DFT results

Within PBEsol, N₂Zr₃ (R3̄m) (at 4.5 GPa) is found to have a lowest Γ-point phonon frequency excluding acoustic modes (imaginary reported as negative) of 96.25 cm-1.
Within PBEsol, Sr2AgO2I (R-3m) is found to have a lowest Γ-point phonon frequency excluding acoustic modes (imaginary reported as negative) of 51.51 cm-1, an orientationally averaged electronic relative permittivity ε_r,∞ of 4.282, an average κ_L at 300 K of 3.594 W/mK, a κ_L (⊥ c, 300 K) of 3.898 W/mK, a c-axis component of the lattice thermal conductivity tensor at 300 K of 2.987 W/mK and a mean phonon thermal conductivity κ_ph at 300 K, excluding phonon-isotope scattering of 3.612 W/mK.
BaGa₂SiZn (I4̄m2) was studied in SevenNet-0 (machine-learned potential), where its lowest Γ-point phonon frequency excluding acoustic modes (imaginary reported as negative) equals 45.39 cm-1.
Within MACE-MPA-0 (machine-learned potential), AgLiSe (F4̄3m) is found to have a lowest Γ-point phonon frequency excluding acoustic modes (imaginary reported as negative) of 103.7 cm-1.
Within PBEsol, AgSe₃Ta (Cmcm) is found to have a lowest Γ-point phonon frequency excluding acoustic modes (imaginary reported as negative) of 24.14 cm-1.
C₂InMn₂ (Cmmm) was studied in r2SCAN (remark: not the ground state; doubtful), where its lowest Γ-point phonon frequency excluding acoustic modes (imaginary reported as negative) equals 54.76 cm-1.
Within SevenNet-l3i5 (machine-learned potential), Fe₂Si (P3̄m1) (under biaxial strain of +0.5% in the (0001) plane) is found to have a lowest Γ-point phonon frequency excluding acoustic modes (imaginary reported as negative) of 149.5 cm-1.
BaO₃Sb (R3̄) (in the unit cell of BaBiO₃) was studied in r2SCAN, where its lowest Γ-point phonon frequency excluding acoustic modes (imaginary reported as negative) equals -63.74 cm-1.
Within PBEsol+D3(BJ), AsMg₂P₃Sn₂ (C2) is found to have a lowest Γ-point phonon frequency excluding acoustic modes (imaginary reported as negative) of 67.22 cm-1.
CsKS (P4₂/mmc) (in the unit cell of CsRbS) was studied in HSE06, where its lowest Γ-point phonon frequency excluding acoustic modes (imaginary reported as negative) equals 34.79 cm-1.
Within HSE06, AgBaCl₆ (R3̄m) is found to have a lowest Γ-point phonon frequency excluding acoustic modes (imaginary reported as negative) of -158.5 cm-1.
Within rVV10, MnS₄Sn (P2/m) (under +1.5% shear between [010] and [001]) is found to have a lowest Γ-point phonon frequency excluding acoustic modes (imaginary reported as negative) of 94.35 cm-1.
Within r2SCAN+D3(BJ), TiSnPtS6 (P3m1) (+1.8% shear strain between [1-100] and [11-20]) is found to have a lowest Γ-point phonon frequency excluding acoustic modes (imaginary reported as negative) of 23.09 cm-1.
S₃Ti (Cmcm) was studied in LDA, where its lowest Γ-point phonon frequency excluding acoustic modes (imaginary reported as negative) equals 56.04 cm-1.
Within PBEsol, K2SrTa2O7 (I4/mmm) (at 3 GPa) is found to have a lowest Γ-point phonon frequency excluding acoustic modes (imaginary reported as negative) of 67.56 cm-1, an orientationally averaged electronic relative permittivity ε_r,∞ of 4.208, a long-wavelength refractive index n_∞ averaged over polarisation directions of 2.051 and a refractive index difference n_e − n_o of -0.126.
Within WC, In₂Ni (Fm3̄m) is found to have a lowest Γ-point phonon frequency excluding acoustic modes (imaginary reported as negative) of 145.0 cm-1.